| Formula | Case | Functional | Remark | O 1s binding energy shift without final-state effects, relative to the O average in the defect-free film [eV] |
|---|---|---|---|---|
| a-InGaZnO4 at a low density of 4.75 g/cm³ | O atom (neighbours Ga at 1.83 Å (which has 4 O), Ga at 1.84 Å (4 O), Zn at 1.99 Å (4 O)), defect-free, quenched sample 1 | r2SCAN | not checked against measurements; a learned potential made the glass | 0.30 |